Simulation summary

Calculations on monoclinic TiNaCl2F2 in #15 with r2SCAN+U yield an average QTAIM atomic volume of Na of 8.9 Å3, an average QTAIM atomic volume of Ti of 9.2 Å3, an average QTAIM atomic volume of Cl of 30.8 Å3 and an average QTAIM atomic volume of F of 16.6 Å3. Calculations on cobaltaustinite (CaCoAsO5H) with r2SCAN+U yield an average QTAIM atomic volume of Ca of 12.0 Å3, an average QTAIM atomic volume of Co of 9.0 Å3, an average QTAIM atomic volume of H of 1.6 Å3, an average QTAIM atomic volume of As of 7.7 Å3 and an average QTAIM atomic volume of O of 13.9 Å3. Calculations on orthorhombic Sn2La5P2 in #64 with r2SCAN+rVV10 yield an average QTAIM atomic volume of La of 24.8 Å3, an average QTAIM atomic volume of Sn of 36.3 Å3 and an average QTAIM atomic volume of P of 33.2 Å3. With DFT (r2SCAN), we obtain for YbPdIn4 in Cmcm an average QTAIM atomic volume of Yb of 18.6 Å3, an average QTAIM atomic volume of Pd of 22.0 Å3 and an average QTAIM atomic volume of In of 24.6 Å3. Calculations on cubic Li10B14O25Br2 in #196 with DFT (r2SCAN) yield an average QTAIM atomic volume of Li of 3.2 Å3, an average QTAIM atomic volume of B of 1.3 Å3, an average QTAIM atomic volume of O of 13.2 Å3 and an average QTAIM atomic volume of Br of 34.6 Å3. Calculations on rhombohedral Tm4Ba3O9 in #155 with DFT (r2SCAN) yield an average QTAIM atomic volume of Ba of 25.0 Å3, an average QTAIM atomic volume of Tm of 12.5 Å3 and an average QTAIM atomic volume of O of 15.1 Å3. Calculations on monoclinic Ac2LiSbO6 in #12 with DFT (r2SCAN) yield an average QTAIM atomic volume of Li of 3.0 Å3, an average QTAIM atomic volume of Ac of 20.6 Å3, an average QTAIM atomic volume of Sb of 8.5 Å3 and an average QTAIM atomic volume of O of 13.3 Å3. Calculations on triclinic C12H13ClN2OS in #2 with r2SCAN+rVV10 yield an average QTAIM atomic volume of C of 9.3 Å3, an average QTAIM atomic volume of H of 6.1 Å3, an average QTAIM atomic volume of O of 17.8 Å3, an average QTAIM atomic volume of N of 11.6 Å3, an average QTAIM atomic volume of S of 30.7 Å3 and an average QTAIM atomic volume of Cl of 29.9 Å3.